First-principles data

OsTlLiCl₆ in P3̄1c
functional: r²SCAN+rVV10
electron DOS mass m_de: 18 m_e
effective density of states in the conduction band at 300 K: 1.9e+21 cm^-3
energy separation to the next conduction band of the same spin: 0.00 eV
effective mass of holes: 22 m_e
hole DOS effective mass: 13 m_e
effective density of states at the valence band edge at 300 K: 1.2e+21 cm^-3